Calculated properties

r²SCAN predicts that K1 Lu1 Se2 (R-3m) has a density of 5.53 g/cc and a formation energy with respect to competing phases of -189 meV per atom.
GGA-PBE gives F7 Lu2 Rb1 (Fd-3m) a calculated band gap of 6.30 eV.
r²SCAN+U predicts that BaMn(CO3)F2 (P63/m) has a maximum local magnetic moment of 4.15 μB, a magnetisation μ_0M of 0.00 T and a magnetic energy difference ΔE = E_other − E_FM (lowest-energy other order) of -8 meV per magnetic atom.
r²SCAN+U predicts that Li2 Ni1 O4 Pt1 (Imma) has a total magnetic moment per atom of 0.00 μ_B/atom.